HSE06 hybrid DFT run on tetragonal EuGa2H8 in I-4, no. 82 finished: computed direct band gap = 3.27 eV, density ρ = 3.43 g cm⁻³